DFT results

We ran HSE06-D3(BJ)//r2SCAN+rVV10 on the reaction O-H* + Al(iBu)3 → O-Al(iBu)2* + isobutane (Al(iBu)3 = triisobutylaluminium) on model SiOCH: methylated a-SiO₂, 2.8 Si-CH₃ nm⁻², 1.4 OH nm⁻² (slab cell with a surface area of 1.45 nm²) (remark: r2SCAN+rVV10 missed its lab check on barriers; one patch of a glass that a learned potential made; the slab may have a lower form) and found that its transition-state energy referenced to the reactants at infinite separation is -1.11 eV.

We ran r2SCAN+rVV10 on the reaction [C7H5O]* + HfCl4 → Cl* + [C7H5O]HfCl3* at a full inhibitor layer of benzaldehyde (bound by benzaldehyde → C7H5O* + ½ H2; 2.5 per nm²) on bare Ru(0001) surface (slab cell with a surface area of 1.57 nm²) (remark: not checked against measurements; an unconfirmed saddle) and found that its transition-state energy referenced to the reactants at infinite separation is -0.25 eV and its activation energy from the adsorbed state is 1.06 eV.